Mn1 O6 Pd1 Pt1 [P312] was studied in HSE06 hybrid DFT (remark: doubtful: it includes the strain energy of another functional's geometry), where its E_mix (ref. MnPd2O6 and MnPt2O6, both P-31m) equals -2.910 meV atom⁻¹.